{"compound": "zinc-blende InP", "space_group": "F-43m", "system": "+0.75% biaxial strain in the (111) plane", "method": "PBEsol", "bulk modulus [GPa]": 63, "experiment": "unstrained InP (F-43m): bulk modulus = 72.5 GPa"}